At the DFT-r2SCAN level, CaBi4O9 (space group P2/c) (at 300 K) shows an intragranular κ_lat along the a axis (grain size 100 nm) of 1.2 W/m·K, a κL along b in a single 100 nm grain of 1.2 W/m·K and a lattice thermal conductivity κL of an individual 100 nm crystallite along the c axis of 1.4 W/m·K.
At the r²SCAN+U level, Au1 Co1 O2 (space group P63/mmc, hexagonal) (at 300 K) shows an intragranular κ_lat along the a axis (grain size 100 nm) of 48 W/m·K, a κL along b in a single 100 nm grain of 48 W/m·K and a lattice thermal conductivity κL of an individual 100 nm crystallite along the c axis of 16 W/m·K.
At the r²SCAN+rVV10 level, TlNdSe2 (space group R-3m) (at 300 K) shows an intragranular κ_lat along the a axis (grain size 100 nm) of 1.4 W/m·K, a κL along b in a single 100 nm grain of 1.4 W/m·K and a lattice thermal conductivity κL of an individual 100 nm crystallite along the c axis of 0.76 W/m·K.
At the r²SCAN+rVV10 level, Ag2CdGeTe3Se (space group Cm) (at 300 K) shows an intragranular κ_lat along the a axis (grain size 100 nm) of 0.52 W/m·K, a κL along b in a single 100 nm grain of 0.53 W/m·K and a lattice thermal conductivity κL of an individual 100 nm crystallite along the c axis of 0.40 W/m·K.
At the r²SCAN+U+rVV10 level, molysite (ferric chloride) (space group R-3, rhombohedral) (at 300 K) shows an intragranular κ_lat along the a axis (grain size 100 nm) of 3.4 W/m·K, a κL along b in a single 100 nm grain of 3.4 W/m·K and a lattice thermal conductivity κL of an individual 100 nm crystallite along the c axis of 0.66 W/m·K.
At the r²SCAN+U level, Al2 Mn1 O8 Te1 (space group Cmmm, orthorhombic) (at 600 K) shows an intragranular κ_lat along the a axis (grain size 100 nm) of 11 W/m·K, a κL along b in a single 100 nm grain of 6.5 W/m·K and a lattice thermal conductivity κL of an individual 100 nm crystallite along the c axis of 14 W/m·K.
At the r²SCAN+rVV10 level, Ag1 Nd3 Se7 Si1 (space group P63, hexagonal) (at 300 K) shows an intragranular κ_lat along the a axis (grain size 100 nm) of 0.97 W/m·K, a κL along b in a single 100 nm grain of 0.97 W/m·K and a lattice thermal conductivity κL of an individual 100 nm crystallite along the c axis of 1.8 W/m·K.
According to r²SCAN+U, La1 Mn1 O4 (space group P21/c, monoclinic) (at 300 K) has an intragranular κ_lat along the a axis (grain size 100 nm) of 2.2 W/m·K, a κL along b in a single 100 nm grain of 1.6 W/m·K and a lattice thermal conductivity κL of an individual 100 nm crystallite along the c axis of 1.9 W/m·K.
At the r²SCAN+rVV10 level, Cs5As2Br12 (space group R-3m) (at 300 K) (remark: metallic, and in good metals electrons carry most of the heat; the lattice part leaves out scattering by electrons, so may be too high) shows an intragranular κ_lat along the a axis (grain size 100 nm) of 0.31 W/m·K, a κL along b in a single 100 nm grain of 0.31 W/m·K and a lattice thermal conductivity κL of an individual 100 nm crystallite along the c axis of 0.23 W/m·K.
At the DFT-r2SCAN level, double perovskite LiLa2NbO6 (at 300 K) shows an intragranular κ_lat along the a axis (grain size 100 nm) of 1.8 W/m·K, a κL along b in a single 100 nm grain of 1.4 W/m·K and a lattice thermal conductivity κL of an individual 100 nm crystallite along the c axis of 1.8 W/m·K.
At the DFT-r2SCAN level, F6 Pt1 Rh1 (space group P-1, triclinic) (at 600 K) shows an intragranular κ_lat along the a axis (grain size 100 nm) of 4.4 W/m·K, a κL along b in a single 100 nm grain of 3.6 W/m·K and a lattice thermal conductivity κL of an individual 100 nm crystallite along the c axis of 5.5 W/m·K.
According to DFT-r2SCAN, Ga1 In1 Mg3 O6 (space group R3m, rhombohedral) (at 600 K) has an intragranular κ_lat along the a axis (grain size 100 nm) of 9.2 W/m·K, a κL along b in a single 100 nm grain of 9.2 W/m·K and a lattice thermal conductivity κL of an individual 100 nm crystallite along the c axis of 2.6 W/m·K.
According to r²SCAN+rVV10, Br6 Eu4 O1 (space group P63mc, hexagonal) (at 300 K) has an intragranular κ_lat along the a axis (grain size 100 nm) of 0.56 W/m·K, a κL along b in a single 100 nm grain of 0.56 W/m·K and a lattice thermal conductivity κL of an individual 100 nm crystallite along the c axis of 0.53 W/m·K.
According to DFT-r2SCAN, calcium tellurite (CaTeO3) (space group P21, monoclinic) (at 300 K) has an intragranular κ_lat along the a axis (grain size 100 nm) of 0.58 W/m·K, a κL along b in a single 100 nm grain of 1.1 W/m·K and a lattice thermal conductivity κL of an individual 100 nm crystallite along the c axis of 1.0 W/m·K.
At the DFT-r2SCAN level, Mg1 Na2 O4 Si1 (space group Pc, monoclinic) (at 600 K) shows an intragranular κ_lat along the a axis (grain size 100 nm) of 2.6 W/m·K, a κL along b in a single 100 nm grain of 2.2 W/m·K and a lattice thermal conductivity κL of an individual 100 nm crystallite along the c axis of 2.9 W/m·K.
According to DFT-r2SCAN, La3 S6 Sc1 (space group Pnnm, orthorhombic) (at 600 K) has an intragranular κ_lat along the a axis (grain size 100 nm) of 0.76 W/m·K, a κL along b in a single 100 nm grain of 0.74 W/m·K and a lattice thermal conductivity κL of an individual 100 nm crystallite along the c axis of 1.6 W/m·K.
According to r²SCAN+rVV10, Co1 Cs2 Fe1 S4 (space group Fddd, orthorhombic) (at 300 K) (remark: These force constants put the top of the spectrum at 387 cm⁻¹, where frozen waves give 444, so the fit is doubtful) has an intragranular κ_lat along the a axis (grain size 100 nm) of 2.4 W/m·K, a κL along b in a single 100 nm grain of 0.63 W/m·K and a lattice thermal conductivity κL of an individual 100 nm crystallite along the c axis of 0.34 W/m·K.
According to r²SCAN+U, Ca3ZnMnO6 (space group R-3c) (at 600 K) has an intragranular κ_lat along the a axis (grain size 100 nm) of 1.7 W/m·K, a κL along b in a single 100 nm grain of 1.7 W/m·K and a lattice thermal conductivity κL of an individual 100 nm crystallite along the c axis of 2.8 W/m·K.
According to r²SCAN+rVV10, Al1 Ga1 Se3 (space group Cc, monoclinic) (at 300 K) has an intragranular κ_lat along the a axis (grain size 100 nm) of 3.4 W/m·K, a κL along b in a single 100 nm grain of 2.6 W/m·K and a lattice thermal conductivity κL of an individual 100 nm crystallite along the c axis of 4.0 W/m·K.
At the DFT-r2SCAN level, Mn1 S3 Zr1 (space group P21/m, monoclinic) (at 300 K) shows an intragranular κ_lat along the a axis (grain size 100 nm) of 1.7 W/m·K, a κL along b in a single 100 nm grain of 3.7 W/m·K and a lattice thermal conductivity κL of an individual 100 nm crystallite along the c axis of 3.0 W/m·K.
According to DFT-r2SCAN, Al1 Gd3 Mn1 S7 (space group P63, hexagonal) (at 600 K) has an intragranular κ_lat along the a axis (grain size 100 nm) of 0.74 W/m·K, a κL along b in a single 100 nm grain of 0.74 W/m·K and a lattice thermal conductivity κL of an individual 100 nm crystallite along the c axis of 1.0 W/m·K.
At the DFT-r2SCAN level, scheelite-type hafnium silicate (space group I41/a, tetragonal) (at 300 K) shows an intragranular κ_lat along the a axis (grain size 100 nm) of 9.2 W/m·K, a κL along b in a single 100 nm grain of 9.2 W/m·K and a lattice thermal conductivity κL of an individual 100 nm crystallite along the c axis of 6.7 W/m·K.
According to DFT-r2SCAN, Al1 B1 O4 Sn1 (space group Pnma, orthorhombic) (at 300 K) has an intragranular κ_lat along the a axis (grain size 100 nm) of 3.9 W/m·K, a κL along b in a single 100 nm grain of 6.0 W/m·K and a lattice thermal conductivity κL of an individual 100 nm crystallite along the c axis of 3.6 W/m·K.
According to DFT-r2SCAN, MgB2O4 (space group Pbcn) (at 300 K) has an intragranular κ_lat along the a axis (grain size 100 nm) of 3.4 W/m·K, a κL along b in a single 100 nm grain of 11 W/m·K and a lattice thermal conductivity κL of an individual 100 nm crystallite along the c axis of 3.5 W/m·K.
At the r²SCAN+U level, Ca1 Ni2 O4 (space group P2/c, monoclinic) (at 300 K) shows an intragranular κ_lat along the a axis (grain size 100 nm) of 4.6 W/m·K, a κL along b in a single 100 nm grain of 6.7 W/m·K and a lattice thermal conductivity κL of an individual 100 nm crystallite along the c axis of 4.0 W/m·K.
According to r²SCAN+rVV10, ordered Sr0.8Ca0.2Te (space group I4/mmm, tetragonal) (at 300 K) has an intragranular κ_lat along the a axis (grain size 100 nm) of 5.6 W/m·K, a κL along b in a single 100 nm grain of 5.6 W/m·K and a lattice thermal conductivity κL of an individual 100 nm crystallite along the c axis of 3.3 W/m·K.
According to DFT-r2SCAN, Ag1 Ir1 O6 Pt1 (space group P-31c, trigonal) (at 600 K) (remark: metallic, and in good metals electrons carry most of the heat; the lattice part leaves out scattering by electrons, so may be too high) has an intragranular κ_lat along the a axis (grain size 100 nm) of 4.8 W/m·K, a κL along b in a single 100 nm grain of 4.8 W/m·K and a lattice thermal conductivity κL of an individual 100 nm crystallite along the c axis of 1.4 W/m·K.
At the r²SCAN+U level, Ba4 Ni1 O8 Sb1 (space group Cmmm, orthorhombic) (at 600 K) shows an intragranular κ_lat along the a axis (grain size 100 nm) of 2.2 W/m·K, a κL along b in a single 100 nm grain of 1.5 W/m·K and a lattice thermal conductivity κL of an individual 100 nm crystallite along the c axis of 2.2 W/m·K.
At the DFT-r2SCAN level, Na5 O6 Pu1 (space group C2/m, monoclinic) (at 300 K) shows an intragranular κ_lat along the a axis (grain size 100 nm) of 2.0 W/m·K, a κL along b in a single 100 nm grain of 1.8 W/m·K and a lattice thermal conductivity κL of an individual 100 nm crystallite along the c axis of 2.0 W/m·K.
At the r²SCAN+rVV10 level, Cs1 S2 Yb1 (space group R-3m, rhombohedral) (at 300 K) shows an intragranular κ_lat along the a axis (grain size 100 nm) of 4.5 W/m·K, a κL along b in a single 100 nm grain of 4.5 W/m·K and a lattice thermal conductivity κL of an individual 100 nm crystallite along the c axis of 2.1 W/m·K.
According to DFT-r2SCAN, Na1 S2 Tm1 (space group R-3m, rhombohedral) (at 600 K) has an intragranular κ_lat along the a axis (grain size 100 nm) of 2.2 W/m·K, a κL along b in a single 100 nm grain of 2.2 W/m·K and a lattice thermal conductivity κL of an individual 100 nm crystallite along the c axis of 0.70 W/m·K.
According to DFT-r2SCAN, Ga1 O3 Sc1 (space group C2/c, monoclinic) (at 600 K) has an intragranular κ_lat along the a axis (grain size 100 nm) of 4.0 W/m·K, a κL along b in a single 100 nm grain of 4.5 W/m·K and a lattice thermal conductivity κL of an individual 100 nm crystallite along the c axis of 6.1 W/m·K.